Q: What does r2SCAN shifted to the HSE06 gap give for CaAg₂GeS₄ (space group No. 23)?
A: The index of refraction for a-polarized light (589 nm) is 2.72, the refractive index for 589 nm light polarised parallel to the b-axis is 2.48 and the index of refraction along c at a wavelength of 589 nm is 2.69.

Task: estimate the r2SCAN+rVV10 shifted to the HSE06 gap result for SeAt (space group P-1).
Answer: theoretical optical absorption onset relative to E_g 0.18 eV, direct optical absorption onset E_onset at 10 μm⁻¹ 1.52 eV, absorption coefficient at 589 nm from direct transitions 24 per μm and limiting efficiency of a 0.5-micrometre-thick solar cell based on the direct absorption spectrum 27.3 %